Calculated properties

PBEsol+SOC run on Sr-Pt-Cu-Ga compound SrPt2CuGa (I-4m2, No. 119), (1 0 0) surface, 8.3 Å thick layer finished: workfunction = 3.75 eV
hybrid DFT (HSE06) run on Mo3GeSi5 (Imm2), (010) surface, 19.3 Å film finished: workfunction = 4.74 eV
Hartree-Fock run on calcium copper platinum oxide Ca7CuPt2O12 (C2, No. 5), iridium atom occupying a platinum lattice site, 1-in-4 replacement (remark: doubtful) finished: calculated largest spacing between adjacent energy levels near the Fermi level = 11.45 eV
BLYP run on copper iridium sulfide CuIrS2, (11-20) surface slab, slab thickness of about 14 Å, indexed in the ordered cell, Ir atoms nearest the surface replaced with Rh finished: E_vac − E_VBM = 4.93 eV
hybrid DFT (HSE06) run on MgPt2Si2 (C2/m), (010) surface, 3.4 Å film (remark: doubtful: it includes the strain energy of another functional's geometry) finished: surface energy σ = 1.95 J m⁻²
DD-r²SCANH run on spinel Ge3N4 finished: calculated largest spacing between adjacent energy levels near the Fermi level = 3.788 eV, calculated gap between the highest occupied and lowest unoccupied levels = 3.788 eV
r²SCAN+D3(BJ)+SOC run on ordered Zr0.6Ti0.4N(0 1 0) surface (Immm, No. 71), 8.9 Å thick layer finished: workfunction = 2.17 eV
DFT-PBEsol run on zirconium titanium nitride ZrTiN (Pmmn, No. 59), (0 1 0) surface, 10.3 Å thick layer finished: workfunction = 3.28 eV